Simulation summary

[r2SCAN+rVV10] bare Ir(111), surface Ir atom (bonded to 9 Ir, and to Cl and Mo of the adsorbate; 0.1 Å above the adsorbate-free surface's top heavy atom) beside the adsorbed product of the step MoO2Cl2 → MoOCl2* + O*, coverage 0.98 per nm² (remark: the product may have lower forms): shortest bond length Ir-Ir = 2.66 Å, longest bond length Ir-Ir = 2.82 Å, bond length Ir-Cl (to the adsorbate) = 2.50 Å, bond length Ir-Mo (to the adsorbate) = 2.73 Å